Calculated properties

α-antimony telluride, phosphorus-on-antimony substitution / r2SCAN+rVV10 with HSE06 band edges (remark: this method missed its lab check) / only stable charge state q: 0.00 e